Q: What does hybrid DFT (HSE06) give for a Bi_Zr center in m-ZrO₂ (charge 0, spin 1/2, about C1 symmetry, nucleus: O with 3 Zr at 2.16 to 2.27 Å and 1 Bi at 2.28 Å, 2.28 Å from the atom with the most spin) (remark: this charge is never the stable one)?
A: The oxygen-17 hyperfine interaction tensor eigenvalue closest to zero is -10.6 MHz, the intermediate-magnitude principal value of the ¹⁷O hyperfine tensor is -10.6 MHz, the ¹⁷O HFC principal value A_ii (greatest in magnitude) is -59.1 MHz and the core-polarization contribution to the ¹⁷O isotropic hyperfine coupling constant is 13.5 MHz.

Task: estimate the hybrid DFT (HSE06) result for F on O's site next to N on O's site in θ-Al2O3 (space group C2/m) (charge +1, spin 1/2, on the O site with 3 Al at a mean 1.83 Å and the O site with 3 Al at a mean 1.79 Å, about C1 symmetry, nucleus: O with 3 Al at 1.76 to 1.90 Å, 2.62 Å from the atom with the most spin).
Answer: oxygen-17 hyperfine interaction tensor eigenvalue closest to zero -12.1 MHz, intermediate-magnitude principal value of the ¹⁷O hyperfine tensor -12.2 MHz, ¹⁷O HFC principal value A_ii (greatest in magnitude) -41.5 MHz and core-polarization contribution to the ¹⁷O isotropic hyperfine coupling constant 7.75 MHz